{"formula": "Ca2Rh3Ni", "sg": "R-3m", "xc": "LDA", "density of states within about 0.2 eV of the Fermi level [states/eV per atom]": 0.930}
{"formula": "Cd6MgS7", "sg": "R3m", "xc": "PET-MAD-S 1.6 (machine-learned potential)", "lowest optical phonon at the zone centre (negative if imaginary) [cm⁻¹]": 21.76}